First-principles data

With DFT (r2SCAN), we obtain for WMoO6 in P4/mmm an a of 3.793 Å, a c of 7.587 Å, a calculated density of 5.717 g/cc, a nearest-neighbor distance averaged over all atoms of 1.896 Å, a minimum first-shell coordination distance d_min of W of 1.897 Å and a maximum distance from W to its first-shell neighbors of 1.898 Å.
With DFT-PBEsol, we obtain for a sheet of NaBiCl4 an a of 4.051 Å, a b lattice parameter of 7.181 Å, a nearest-neighbor distance averaged over all atoms of 2.712 Å and a thickness between the outermost atoms of 3.078 Å.